Si(111) surface with each topmost Si atom bonded to one H atom, etch step (*Si)GeH2(OH) + HF(g) + H2O(g) → *SiH + GeH2F(OH)(g) + H2O(g) (HF breaking the last Ge-Si back bond, with H2O as the proton's relay), A_cell = 1.15 nm² by r2SCAN+rVV10 (remark: this method missed its lab check on barriers; a higher saddle may lie on the way; a lower path may exist; the reference surface relaxed to a lower form; the saddle covers only part of the step) → reaction barrier measured from the adsorbed initial state 1.90 eV, TS energy relative to isolated reactants 0.88 eV, E(TS) − E(adsorbed products) 1.61 eV
Cu2O (Pn-3m), P_{i} center, lowest-energy state along the hop path by HSE06 hybrid DFT (remark: a rival form or path lies close; not checked against measurements) → lowest principal elastic dipole moment at charge +1 and EF = Ev (positive sign: defect expands the lattice) 11.0 eV, intermediate principal component of the defect elastic dipole in charge state +1, Fermi energy at the valence-band maximum, positive for a defect that expands the host 12.3 eV, maximum eigenvalue of the elastic dipole tensor Pij for q = +1 and EF = E_VBM (positive = expansive) 12.8 eV
α-quartz SiO2 (P3221), Li_{i}–Al_{Si} center, charge -1, spin 1/2, about C1 symmetry, nucleus: O with 2 Si at 1.66 to 1.73 Å and 1 Li at 1.83 Å, 1.73 Å from the atom with the most spin by DD-PBE0 on HSE06 geometries (remark: this charge is never the stable one; the sign means little, as η is near 1) → nuclear quadrupole coupling constant of ¹⁷O 3.08 MHz
monoclinic HfO2 (P21/c), Nb_{Hf}–In_{Hf} center, charge -1, spin 1/2, about C1 symmetry, nucleus: Hf with 7 O at 2.05 to 2.25 Å, 3.3 Å from the atom with the most spin by DD-PBE0 on HSE06 geometries (remark: hardly checked against measurements for such a metal; the isotropic part lacks core polarization) → ¹⁷⁷Hf isotropic hyperfine parameter a_iso 9.54 MHz, ¹⁷⁷Hf dipolar HFC A_dip (A∥ = A_iso + 2A_dip) 0.25 MHz
beta-Si3N4 (P63/m), C on Si's site next to Ti on Si's site, charge +1, spin 1/2, about C1 symmetry, nucleus: N with 3 Si at 1.74 to 1.75 Å, 2.81 Å from the atom with the most spin by HSE06 hybrid DFT → atomic p spin population ρp (PAW sphere) 0.042 electrons
pristine (110) facet of Mo, ordered monolayer of the alcohol C8H18O (R-OH → RO* + ½ H2, R = octyl), 4.77 molecules/nm², 1 per cell by BEEF-vdW on rev-vdW-DF2 geometries (remark: this kind of calculation missed its lab check; such changes were mostly too negative) → work function change upon coating -2.00 eV
InGaZnO4 (P2/m), O_{i}–W_{In} center, cation-ordered structure, In site coordinated by 6 O, average distance 2.19 Å, total magnetic moment 0 μB for q = +3 and 1 μB for q = +2, metastable configuration for q = +2 by r2SCAN meta-GGA (remark: one charge is never the lowest (negative U); from an extrapolated curve; such barriers missed their lab check, and real ones can be far lower) → ΔEb for e⁻ capture (Marcus), initial charge state +3 0.05 eV, non-radiative hole-capture barrier by Marcus theory, starting from charge state +2 0.09 eV
MgZn3Se4 (P-43m), C on Zn's site, an ordered alloy by HSE06 hybrid DFT → shortest C–Se separation, defect charge -3 1.88 Å, off-centre displacement of the C atom at charge -3 2.40 Å
formation of SiH3SiH2* and H* from Si2H6* on the Co/Si-terminated CoSi(100) slab with PF3 preadsorbed at a surface density of 4.3 nm⁻², slab cell with a surface area of 1.17 nm² by RPBE//rev-vdW-DF2 (remark: not checked against measurements) → surface reaction energy ΔE, each adsorbate in its own cell 0.27 eV
amorphous multicomponent oxide with In, Ga and Zn cations in a mole ratio of 1:1:2, O atom (bonded to 2 Ga and 1 Zn; 3.43 Å from the defect) at an O vacancy (charge +2; the missing O was bonded to 2 Ga and 1 Zn; nearest metals Zn at 2.6 Å, Ga at 2.9 Å, Ga at 3.0 Å, Zn at 3.1 Å and Zn at 3.2 Å) by r2SCAN meta-GGA (remark: not checked against measurements; a learned potential made the glass; includes a lasting rearrangement of the glass; without the cell's charged background, about 0.2 eV higher per unit of positive charge; with the core hole its sign may differ) → O 1s binding energy shift in the initial-state approximation, relative to the O mean in the pristine film 0.67 eV, O 1s BE shift (initial state only, same atom, defective minus pristine) 0.11 eV
amorphous In-Ga-Zn oxide (In:Ga:Zn = 2:3:1), O atom (bonded to 2 In and 1 Ga; 3.04 Å from the defect) at an O vacancy (charge 0; the missing O was bonded to 2 In and 2 Ga; nearest metals In at 1.9 Å, Ga at 1.9 Å, Ga at 2.4 Å, In at 2.4 Å and In at 3.6 Å) by LAK on r2SCAN geometries (remark: such values missed their lab check; a learned potential made the glass) → C_Q(¹⁷O) 5.50 MHz
amorphous In-Ga-Zn oxide (In:Ga:Zn = 2:1:3), Zn atom (bonded to 4 O at 1.90 to 2.06 Å) (the lower in coupling of 2 such), defect-free, quenched sample 5 by HSE06 on r2SCAN geometries (remark: such values missed their lab check; a learned potential made the glass) → ⁶⁷Zn NMR quadrupolar coupling parameter C_Q 19.0 MHz
P vacancy near the interface between Al2O3 and In-terminated InP(001), 1.9 Å into the InP from interface 2, the lower cation-terminated (001) face of InP against Al2O3, at a site bonded to 4 In, Fermi level at the VBM of InP, against black P by r2SCAN meta-GGA (remark: one site in one model; not checked against measurements) → E^f (q = -1) 3.46 eV, E^f (q = -2) 4.89 eV, E^f (q = -3) 6.36 eV
short-circuited Mo(110)/ZrO2(001)/Mo(110) capacitor with a polar Pca2_1 film, 8 cation planes thick, bcc Mo strained to fit the film, abrupt single-domain model, polarization counted from cubic fluorite, with 1 O added for each outermost cation at its top interface, polarized toward the top interface, planes counted from the interface that the polarization points away from by r2SCAN+rVV10 (remark: not checked against measurements) → electronic density of states D(EF) in cation layer 7 0.0035 per eV per cation, electronic density of states D(EF) in cation layer 8 0.045 per eV per cation
Ta5N6 (P63/mcm), Y_{i} center by RPBE on r2SCAN geometries (remark: not checked against measurements) → solution energy of Y relative to bulk Y 0.30 eV
AlN, Ti_{Al} center, total spin moment of 1 μB in the 0 charge state and 2 μB in the -1 charge state by DD-r2SCAN → generalized coordinate change ΔQ, charge states 0/-1 1.01 amu^½ Å, largest atomic displacement between the 0 and -1 charge states 0.11 Å